DFT results

| Compound | Case | Method | Remark | Charge transition level ε(+2/0) relative to the VBM at -2% biaxial strain in the (001) plane, most favorable defect orientation [eV] |
|---|---|---|---|---|
| sphalerite ZnTe | (H_{i} + Al_{Zn}) complex, lowest formation energy configuration for each q | HSE06 hybrid DFT | the pair may not be bound; it may have changed its form; not checked against measurements | 0.379 |